| Crystal | Space group | System | Functional | Remark | Compression modulus [GPa] |
|---|---|---|---|---|---|
| Hf2ZnAl | Pmmm, orthorhombic | - | GAM | - | 116 |
| VCrPt6 | P4/mmm, tetragonal | - | MACE-MPA-0 (machine-learned potential) | - | 253 |
| Ti2RuNi2Al5 | P4/mmm | - | PBEsol | - | 146 |
| Mg3RuPd2InPb2 | Amm2 | on the lattice of Mg3RuPd2InGe2 | PET-MAD-S 1.6 (machine-learned potential) | - | 163 |
| Cr4IrCoSi2 | P-4m2 | - | r2SCAN | doubtful | 187 |
| YSn3 | Pm-3m, cubic | on the lattice of USn3 | r2SCAN | - | 66 |
| CaMnCl6 | R-3, rhombohedral | - | LDA | - | 42 |
| W4CoAl3 | Cm, monoclinic | - | PET-OMat-S (machine-learned potential) | - | 195 |